Formula, Symmetry, Method, "Lattice thermal conductivity along the most conductive direction at 300 K (BTE, r2SCAN) [W/m·K]", "Directionally averaged lattice thermal conductivity κl at 300 K for a monoisotopic composition (Peierls–Boltzmann equation, r2SCAN) [W/m·K]", "4-phonon to total scattering rate ratio for heat-carrying modes (phonon BTE, r2SCAN, 300 K) [%]", "κ-weighted median phonon MFP (r2SCAN, BTE, 300 K) [nm]", "a-axis lattice thermal conductivity at 300 K (r2SCAN, phonon BTE) [W/m·K]", "κL along b at 300 K (r2SCAN, phonon BTE) [W/m·K]"
ordered Mg0.75Zn0.25S, "P-43m, cubic", r2SCAN, 17.73, 18.66, 9.0, 70.0, 17.73, 17.73